First-principles data

We ran PBE on LuSc6AlN8 (Pmm2) and found that its volume is 11.4 Å3/atom.
When InGaAs2 (Cm) (Cm order with 39% unlike pairs) is calculated with PET-OMat-S+D3(BJ) (machine-learned potential), the volume is 25.7 Å3/atom.